## monoclinic CuISeTe [P21/c], (001) surface
r2SCAN+rVV10 results
specific surface energy: 0.14 J/m²

## monoclinic As3Bi4Te [Pm], (10-1) surface
r2SCAN+rVV10 results
specific surface energy: 0.39 J/m²